Within r2SCAN, BaCu2Sb2 in P4/nmm is found to have a modulus of rigidity (G) of 27.6 GPa, an elastic modulus (E) of 72.4 GPa, a Poisson's coefficient ν of 0.31, a density ρ of 7.14 g/cm3, a bulk modulus (K) of 63.3 GPa and an A^U of 0.16.

triclinic Ca$_{13}$Pd$_2$ in P$\bar{1}$ was studied in r2SCAN, where its modulus of rigidity (G) equals 10.9 GPa, its elastic modulus (E) equals 27.5 GPa, its Poisson's coefficient ν equals 0.26, its density ρ equals 2.09 g/cm3, its bulk modulus (K) equals 19.0 GPa and its A^U equals 0.29.

tetragonal Cu$_2$BeGeSe$_4$ in I$\bar{4}$2m was studied in r2SCAN, where its modulus of rigidity (G) equals 34.9 GPa, its elastic modulus (E) equals 90.1 GPa, its Poisson's coefficient ν equals 0.29, its density ρ equals 5.36 g/cm3, its bulk modulus (K) equals 71.5 GPa and its A^U equals 0.66.

MnTi3O8 in P63mc was studied in r2SCAN+U, where its modulus of rigidity (G) equals 79.0 GPa, its elastic modulus (E) equals 202 GPa, its Poisson's coefficient ν equals 0.28, its density ρ equals 4.11 g/cm3, its bulk modulus (K) equals 145 GPa and its A^U equals 0.43.

Within r2SCAN, orthorhombic IrZn$_5$ in Cmmm is found to have a modulus of rigidity (G) of 46.8 GPa, an elastic modulus (E) of 126 GPa, a Poisson's coefficient ν of 0.34, a density ρ of 10.4 g/cm3, a bulk modulus (K) of 133 GPa and an A^U of 1.4.

Within r2SCAN, tetragonal Ca$_4$Ag$_2$N in I4$_1$/amd is found to have a modulus of rigidity (G) of 20.2 GPa, an elastic modulus (E) of 52.7 GPa, a Poisson's coefficient ν of 0.31, a density ρ of 3.89 g/cm3, a bulk modulus (K) of 44.8 GPa and an A^U of 0.34.

Within r2SCAN, monoclinic BaZnIn in C2/m is found to have a modulus of rigidity (G) of 12.8 GPa, an elastic modulus (E) of 32.4 GPa, a Poisson's coefficient ν of 0.27, a density ρ of 5.95 g/cm3, a bulk modulus (K) of 19.0 GPa and an A^U of 4.0.

In the lab, AlCl3 (C2/m) shows a density of 2.44 g/cm³ (given as relative density). AlCl3 (aluminum chloride) in C2/m, monoclinic was studied in r2SCAN+rVV10, where its modulus of rigidity (G) equals 14.4 GPa, its elastic modulus (E) equals 36.0 GPa, its Poisson's coefficient ν equals 0.25, its density ρ equals 2.51 g/cm3, its bulk modulus (K) equals 19.8 GPa and its A^U equals 4.6.

tetragonal TiTaWRh in P4mm was studied in r2SCAN, where its modulus of rigidity (G) equals 67.1 GPa, its elastic modulus (E) equals 183 GPa, its Poisson's coefficient ν equals 0.37, its density ρ equals 13.5 g/cm3, its bulk modulus (K) equals 227 GPa and its A^U equals 0.42.

tetragonal Ag$_2$CuInS$_4$ in I$\bar{4}$ was studied in r2SCAN, where its modulus of rigidity (G) equals 11.3 GPa, its elastic modulus (E) equals 32.1 GPa, its Poisson's coefficient ν equals 0.42, its density ρ equals 4.93 g/cm3, its bulk modulus (K) equals 67.2 GPa and its A^U equals 2.8.

Within r2SCAN, cubic TaMnFeGa in F$\bar{4}$3m is found to have a modulus of rigidity (G) of 57.7 GPa, an elastic modulus (E) of 154 GPa, a Poisson's coefficient ν of 0.34, a density ρ of 10.6 g/cm3, a bulk modulus (K) of 156 GPa and an A^U of 4.4.

olivine-type Mg$_2$GeS$_4$ was studied in r2SCAN, where its modulus of rigidity (G) equals 32.1 GPa, its elastic modulus (E) equals 81.2 GPa, its Poisson's coefficient ν equals 0.27, its density ρ equals 2.87 g/cm3, its bulk modulus (K) equals 57.3 GPa and its A^U equals 0.28.

tetragonal ZrPd$_{12}$In$_3$ in P4/mmm was studied in r2SCAN, where its modulus of rigidity (G) equals 51.7 GPa, its elastic modulus (E) equals 140 GPa, its Poisson's coefficient ν equals 0.36, its density ρ equals 11.1 g/cm3, its bulk modulus (K) equals 165 GPa and its A^U equals 1.5.

tetragonal Ba$_4$InP$_4$ in P4$_2$/nmc was studied in r2SCAN+rVV10, where its modulus of rigidity (G) equals 16.6 GPa, its elastic modulus (E) equals 44.2 GPa, its Poisson's coefficient ν equals 0.33, its density ρ equals 4.43 g/cm3, its bulk modulus (K) equals 42.9 GPa and its A^U equals 0.31.

Measurements on TeO3 (R-3c) find a density of 5.07 g/cm³. Within r2SCAN, orthorhombic tellurium trioxide (TeO$_3$) in Pnma is found to have a modulus of rigidity (G) of 113 GPa, an elastic modulus (E) of 257 GPa, a Poisson's coefficient ν of 0.14, a density ρ of 6.18 g/cm3, a bulk modulus (K) of 116 GPa and an A^U of 2.5.

Within r2SCAN, cubic TiVIrAl in F$\bar{4}$3m is found to have a modulus of rigidity (G) of 120 GPa, an elastic modulus (E) of 297 GPa, a Poisson's coefficient ν of 0.24, a density ρ of 9.08 g/cm3, a bulk modulus (K) of 193 GPa and an A^U of 0.21.

Within r2SCAN, Zr8VSn2 in Immm is found to have a modulus of rigidity (G) of 44.1 GPa, an elastic modulus (E) of 115 GPa, a Poisson's coefficient ν of 0.30, a density ρ of 6.94 g/cm3, a bulk modulus (K) of 96.7 GPa and an A^U of 0.26.

tetragonal YNbRu$_2$ in P4/mmm was studied in r2SCAN, where its modulus of rigidity (G) equals 69.2 GPa, its elastic modulus (E) equals 183 GPa, its Poisson's coefficient ν equals 0.32, its density ρ equals 9.04 g/cm3, its bulk modulus (K) equals 167 GPa and its A^U equals 0.29.

Within r2SCAN, triclinic Ba$_3$As$_2$O$_6$ in P$\bar{1}$ is found to have a modulus of rigidity (G) of 22.9 GPa, an elastic modulus (E) of 59.9 GPa, a Poisson's coefficient ν of 0.31, a density ρ of 5.26 g/cm3, a bulk modulus (K) of 51.8 GPa and an A^U of 0.42.

Within r2SCAN+U, monoclinic YVO$_3$ in C2/c is found to have a modulus of rigidity (G) of 70.2 GPa, an elastic modulus (E) of 187 GPa, a Poisson's coefficient ν of 0.33, a density ρ of 5.46 g/cm3, a bulk modulus (K) of 180 GPa and an A^U of 0.36.

Within r2SCAN+rVV10, AgAt in F-43m is found to have a modulus of rigidity (G) of 3.6 GPa, an elastic modulus (E) of 10.5 GPa, a Poisson's coefficient ν of 0.44, a density ρ of 7.03 g/cm3, a bulk modulus (K) of 30.1 GPa and an A^U of 2.2.

monoclinic La$_4$CoCu$_2$ in C2/m was studied in r2SCAN, where its modulus of rigidity (G) equals 9.8 GPa, its elastic modulus (E) equals 27.3 GPa, its Poisson's coefficient ν equals 0.39, its density ρ equals 6.44 g/cm3, its bulk modulus (K) equals 36.6 GPa and its A^U equals 4.4.

monoclinic yttrium sesquichloride (Y$_2$Cl$_3$) in C2/m was studied in r2SCAN+rVV10, where its modulus of rigidity (G) equals 22.4 GPa, its elastic modulus (E) equals 55.8 GPa, its Poisson's coefficient ν equals 0.24, its density ρ equals 3.69 g/cm3, its bulk modulus (K) equals 34.6 GPa and its A^U equals 0.60.

Within r2SCAN, tetragonal GdRh$_2$Si$_2$ in I4/mmm is found to have a modulus of rigidity (G) of 99.8 GPa, an elastic modulus (E) of 248 GPa, a Poisson's coefficient ν of 0.24, a density ρ of 8.48 g/cm3, a bulk modulus (K) of 162 GPa and an A^U of 0.17.